Computed values

La2MgGeO6 [R-3] was studied in r2SCAN meta-GGA, where its theoretical band gap equals 4.88 eV.

Na2K2SiSe4 [Ccc2, no. 37] was studied in r2SCAN+rVV10, where its theoretical band gap equals 2.59 eV.

Within HSE06 hybrid DFT, NaPrMn2O6 [Pmn21] (remark: 4f levels left out) is found to have a theoretical band gap of 2.36 eV.

Li2MgF4 [P4122] was studied in HSE06 hybrid DFT, where its theoretical band gap equals 10.12 eV.

Within r2SCAN meta-GGA, the radium lutetium copper selenide RaLuCuSe3 [Cmcm, no. 63] is found to have a theoretical band gap of 1.27 eV.

PbSi2O6 [P-31m, no. 162] was studied in DD-r2SCANH with spin-orbit coupling, where its theoretical band gap equals 4.04 eV.

As4S4·2H2O [C2, no. 5] was studied in r2SCAN+D4, where its theoretical band gap equals 2.33 eV.

Within HSE06 hybrid DFT, Mg4Li2GeAs2 [P3m1, no. 156] is found to have a theoretical band gap of 0.87 eV.

the manganese chromium oxide MnCrO4 [I4_1/a, no. 88] was studied in r2SCANh, where its theoretical band gap equals 1.04 eV.

Within DFT (PBE), the lanthanum lead bromide La5Pb3Br [P6_3/mcm, no. 193] is found to have a theoretical band gap of 0.00 eV.

Within r2SCANh, Cs2TeO3 [P31m] is found to have a theoretical band gap of 4.42 eV.

Within r2SCAN meta-GGA, Hf3O4F4 [Cmmm, no. 65] is found to have a theoretical band gap of 4.79 eV.